First-principles data

When AlSc4YN6 (Pmmm) is calculated with PBEsol, the bulk modulus B is 206 GPa.
We ran HISS+SOC on TiAg4Te4 (I-42m) (-4.5% (110) biaxial strain) and found that its atomic volume is 28 A^3/atom.
When Al2CuRu (Fm-3m) is calculated with WC, the E_form is -0.4 eV/atom.
When ordered Na3InAs1.5P0.5 (Cm) is calculated with LDA, the electron effective mass m* is 0.07 m_0.
When PdP2 (C2/c) (uniaxial [001] strain of -2.4%) is calculated with GW (G0W0 from r2SCAN), the calculated band gap Eg is 0.7 eV. Measurements on unstrained PdP2 (C2/c) find a band gap of 0.65 eV.
We ran PET-OMAD-S (machine-learned potential) on ordered CsK0.5Rb0.5AgSb (Pm) and found that its bulk modulus B is 15 GPa.
We ran optB88-vdW on Cu6ScY (P4/mmm) and found that its atomic volume is 15 A^3/atom.
When GaRbPH (P3m1) is calculated with PET-MAD-S 1.6 (machine-learned potential), the atomic volume is 21 A^3/atom.
We ran MS2 on Ni2ZnCa2 (Immm) ((100)-plane biaxial strain: +1.6%, cell clamped out of plane) and found that its DOS near EF (about ±0.2 eV) is 0.502 states/eV per atom.
When double perovskite NbLa2LiO6 (-0.5% (001) biaxial strain) is calculated with PBEsol (remark: without LO-TO splitting), the maximum zone-center phonon frequency (no LO-TO splitting) is 708 cm^-1.
When CsCl-type BaTe (-1% (001) biaxial strain) is calculated with PBEsol (remark: doubtful), the average ε∞ is 9.581 and the static refractive index n(0) averaged over directions is 3.095. Measurements on unstrained BaTe (Fm-3m) find a refractive index of 2.44 (at 589 nm). Measurements on unstrained BaTe (rock-salt, Fm-3m) find an electronic permittivity of 5.3.
When TiLiNO (Pmmn) is calculated with r2SCAN (remark: doubtful), the electron effective mass m* is 0.92 m_0.